Computed values

rev-vdW-DF2 gives N2/Ir(111) (methylcyclopentadienyl precoverage 1.9 nm⁻²) (1.61 nm² cell) a shortest N–Ir bond length between adsorbate and surface of 1.90 angstrom and an adsorbate N–N bond length of 1.13 angstrom.